DFT results

NiPt2Au9 (space group C2/m) | LDA (remark: doubtful: it includes the strain energy of another functional's geometry) | formation energy 0.0 eV per atom
trigonal ZnGeSe₂ (space group P3m1) | rev-vdW-DF2 | lowest optical phonon at the zone centre (negative if imaginary) 45.18 cm⁻¹
orthorhombic W₂Mo₄Co₃Ru (space group Amm2) | HSE06 | volume 14 Å³ per atom
CsCl-type PdCu | r2SCAN | bulk modulus 174 GPa
monoclinic Si₅C₃SnGe (space group Cm) | PBEsol | transverse speed of sound in a polycrystal 4.334 km/s | elastic Debye temperature 592.3 K
MgIn3 (space group I4/mmm) | r²SCAN+rVV10 | density of states within about 0.2 eV of the Fermi level 0.378 states/eV per atom | mean Fermi velocity 12.90 10⁵ m/s
hcp Co, shear strain of +3% between the [11̄00] and [0001] directions | AM05 | net magnetic moment 1.6 μB per atom [measured: unstrained Co (P63/mmc): saturation moment per atom = 1.715 μB (extrapolated to 0 K)]
hexagonal TaRuGe (space group P6̄m2) | PBEsol | resistivity at 300 K 25 μΩ cm
monoclinic WNb₅ (space group C2/m) | PET-OMat-S (machine-learned potential) | lowest optical phonon at the zone centre (negative if imaginary) 120.7 cm⁻¹
trigonal CdGeTeO₆ (space group P312) | PBEsol (remark: without LO-TO splitting) | highest zone-center phonon frequency 684 cm⁻¹
tetragonal Fr₂GeCl₄ (space group I4/mmm) | rMS-RPBEl | hole mass (harmonic mean over directions) 0.312 m_e
tetragonal NbAuAl₂ (space group P4/mmm), +2% (100) biaxial strain | PBEsol | volume 16 Å³ per atom